Computed values

monoclinic nickel diphosphide, compare: structure / DFT (LDA) / LDA-calculated energy gap 0.23 eV; vs lab value: optical gap = 0.73 eV (298 K)